Simulation summary

formula & functional & remark & result \\
\hline
F-transfer step from adsorbed SiF$_{3}$CH$_{3}$ to the Mo(110) surface, SiF$_{3}$CH$_{3}$* → SiF$_{2}$CH$_{3}$* + F* & harmonic transition-state theory on r²SCAN+rVV10//rev-vdW-DF2 & the same calculation in rev-vdW-DF2 missed its lab check on barriers; DFT didn't follow the whole path & decadic logarithm of the forward rate coefficient in s⁻¹ at 200 °C 9.0; decadic logarithm of the forward rate coefficient in s⁻¹ at 300 °C 9.4; decadic logarithm of the forward rate coefficient in s⁻¹ at 400 °C 9.6; log10 of the reverse rate constant in s⁻¹ at 300 °C, per site at unit coverages 3.0; log10 of the reaction probability per incident gas molecule at 300 °C -2.3 \\
CHC(O)O* → CO$_{2}$* + CH* on Ru(10$\bar{1}$1) & harmonic transition-state theory on r²SCAN+rVV10//rev-vdW-DF2 & the same calculation in rev-vdW-DF2 missed its lab check on barriers & decadic logarithm of the forward rate coefficient in s⁻¹ at 200 °C 7.9; decadic logarithm of the forward rate coefficient in s⁻¹ at 300 °C 8.8; decadic logarithm of the forward rate coefficient in s⁻¹ at 400 °C 9.5; log10 of the reverse rate constant in s⁻¹ at 300 °C, per site at unit coverages -2.2 \\